Computed values

Formula & Space group & System & Functional & Remark & Result \\
\hline
Sr2AlGeP & P2_1/m & (010) surface plane, 4.2 Å thick film & DFT (PBEsol) & - & CBM depth below vacuum 2.08 eV \\
ordered Sn0.5Si0.1Ge0.4 & Cm & - & SevenNet-0 (machine-learned potential) & - & longitudinal sound velocity vl (polycrystalline) 3.429 km s⁻¹; vt (polycrystal) 1.570 km s⁻¹; Debye temperature from elastic wave velocities 170.7 K \\
Zr6FeAs2 & P31m & - & r2SCAN meta-GGA & - & near-Fermi-level density of states (DOS, window half-width ≈ 0.4 eV) 0.868 states/eV per atom \\
Fe8Co & I4/mmm & neutral Co-on-Fe antisite (Co_Fe) (next to 2 Co and 6 Fe), Fe-rich limit, 27-atom supercell & DFT (PBEsol) & - & formation enthalpy 0.07 eV \\
Zr2MoAu & P4/mmm & neutral Mo-site vacancy (V_Mo), 32-atom host supercell, chemical potentials taken from the elemental phases & DFT (PBEsol) & - & formation enthalpy 1.48 eV \\
Ta3Mo5C4N4 & Cm & substitutional B impurity at the C site (B_C) (site 3 of 3), 1 out of 8 & MS-PBEl & doubtful: it includes the strain energy of another functional's geometry & substitution energy 0.48 eV \\
K2TlBr3 & Immm & (010) surface plane, 16.3 Å thick film & DFT-LDA & doubtful: it includes the strain energy of another functional's geometry & specific surface energy 0.16 J m⁻² \\
K2CuO2 & I4/mmm & - & SevenNet-0 (machine-learned potential) & - & mean atomic volume 20.3 A^3/atom \\
Ti2Nb5Mo & I4/mmm & substitutional Hf impurity at the Nb site (Hf_Nb) (14-fold site), 1 out of 20 & HSE06 hybrid DFT & - & substitution energy 0.23 eV \\
In3N2As & P3m1 & substitutional P impurity at the N site (P_N) (site 1 of 2), 1 out of 8 & r2SCAN+D3(BJ)-ATM & - & near-Fermi-level density of states (DOS, window half-width ≈ 0.4 eV) 0.121 states/eV per atom \\
KZn4Bi3 & R-3m & - & r2SCAN meta-GGA & - & mean atomic volume 28.5 A^3/atom \\
LaRuNiGa2 & P4/nmm & - & optB88-vdW & - & near-Fermi-level density of states (DOS, window half-width ≈ 0.4 eV) 0.679 states/eV per atom \\
fergusonite-type EuNbO4 & - & substitutional Hf impurity at the Eu site (Hf_Eu), 1 out of 4 & HISS & - & total spin magnetic moment of the cell 19 μB; max. atomic spin moment ms 6.487 μB \\
Ti2MnPt2CuAl2 & P-4m2 & neutral Pt-site vacancy (V_Pt) (site 2 of 2), 32-atom host supercell, chemical potentials taken from the elemental phases & AM05 & doubtful: it includes the strain energy of another functional's geometry & formation enthalpy 2.86 eV \\
Hf2PtS6 & P-3m1 & substitutional As impurity at the S site (As_S) (site 3 of 3), 1 out of 24 & HSE06+D3(BJ) & - & substitution energy 3.27 eV \\
MgHg2Te3 & Cc & (010) surface, 13.7 Å film & DFT (PBEsol) & - & VBM depth below vacuum 5.10 eV \\
SrNi4In2 & I4/mcm & - & DFT (PBEsol) & - & mean atomic volume 16.9 A^3/atom \\
Ti3MoNi2 & P4/mmm & (110) surface, 8.7 Å film & EAM (force field) & - & specific surface energy 1.68 J m⁻² \\
Fr2TaOCl5 & I4mm & (100) surface, 3.5 Å film & r2SCAN meta-GGA & - & CBM depth below vacuum 3.44 eV \\
SrOsO3 & C2/m & (001) surface plane, 8.2 Å thick film & r2SCAN meta-GGA & - & specific surface energy 0.95 J m⁻² \\
dugganite-type Pb3Mn3P2TeO14 & - & neutral Pb-site vacancy (V_Pb), simulation box of 46 atoms & HSE06 hybrid DFT & not the ground state & average displacement of first-nearest-neighbor atoms away from the defect site 0.137 Å; largest atomic shift in the host crystal 0.874 Å \\
Ir3Ni5 & Cmmm & neutral Ni-site vacancy (V_Ni) (site 2 of 3), Ni-rich limit, 32-atom supercell & r2SCAN+rVV10 & - & formation enthalpy 1.72 eV \\
Zr4CoGa & P4/mcc & - & PET-OMat-S (machine-learned potential) & without LO-TO splitting & highest phonon wavenumber at q = 0 (without LO–TO splitting) 212 cm-1 \\
PtPd2Te3Se3 & P3m1 & neutral Pd-site vacancy (V_Pd) (site 1 of 2), simulation box of 36 atoms & DFT (PBEsol) & - & near-Fermi-level density of states (DOS, window half-width ≈ 0.4 eV) 0.441 states/eV per atom \\
La2Zn2In3 & P2_1/m & neutral La-site vacancy (V_La) (12-fold site), simulation box of 28 atoms & HSE06 hybrid DFT & - & near-Fermi-level density of states (DOS, window half-width ≈ 0.4 eV) 0.460 states/eV per atom \\
WNiAl2 & Fm-3m & Mn substituting for Ni, 12.5% Mn & PBEsol+DMFT & - & largest local d moment surviving at long times in the paramagnet 3.001 μB; instantaneous d-shell moment (maximum over sites) 3.247 μB \\
BaSrNH & Cm & - & DFT (PBEsol) & doubtful & CBM effective mass 0.37 m0 \\
Mg2YAs2 & P-3m1 & (11-20) surface, 10.7 Å film & HSE06 hybrid DFT & - & work function Φ 3.31 eV \\
PdBr3 & C2/m & 2D slab, layer count 1 & r2SCAN+D3(BJ) & - & average nearest-neighbor distance ⟨dNN⟩ 2.488 Å; thickness excluding van der Waals radii 2.918 Å; length of lattice vector a 6.350 Å; length of lattice vector b 11.37 Å \\
LuScMn3FeC4 & C2 & - & MACE-MPA-0 (machine-learned potential) & - & ΔEf -0.36 eV/atom \\
ZrRuRhGa & F-43m & substitutional Hf impurity at the Zr site (Hf_Zr), 1 out of 8 & HSE06 hybrid DFT & - & near-Fermi-level density of states (DOS, window half-width ≈ 0.4 eV) 0.078 states/eV per atom \\
HfI4 & P-1 & neutral H interstitial, 30-atom cell, Hf-rich & HSE06+D3(BJ) & doubtful: it includes the strain energy of another functional's geometry & formation enthalpy 1.89 eV \\